Simulation summary

DFT-PBEsol predicts that Mo$_4$Pt$_3$Ir (Cmm2) has a bulk modulus B of 315 GPa.

DD-r2SCANH+SOC gives Fr$_2$KInH$_2$F$_4$ (I4/mmm) (at the lattice parameters of Fr$_2$KBiH$_2$F$_4$) a calculated electronic band gap of 8.3 eV.

OFR2 gives CsRbLi$_2$Te$_2$ (P4mm) a harmonic mean of the directional hole effective masses of 0.774 m_0.

HSE12s gives LaGa$_2$Al$_2$ (Fmmm) a calculated electronic band gap of 0.0 eV.

DFT (LDA) predicts that MoNi$_4$ (I4/m) (-1.5% isotropic strain within the (001) plane) has a density of states within about 0.2 eV of the Fermi energy of 1.020 states/eV per atom, an elastic strain energy of 5.224 meV atom⁻¹ and an average in-plane normal stress (+ tensile, − compressive) of -4.958 GPa.

rVV10 gives Ge$_4$SSe$_7$ (P3m1) (at the lattice parameters of Sn$_4$SSe$_7$) a density of states within about 0.4 eV of the Fermi energy of 0.553 states/eV per atom.

DFT-r2SCAN predicts that InGa$_3$Al$_2$Sb$_6$ (Pmm2) has a V/N of 30 Å^3/atom.

OFR2 predicts that POBr (P4/nmm) has a calculated direct gap E$_g$,dir of 1.432 eV.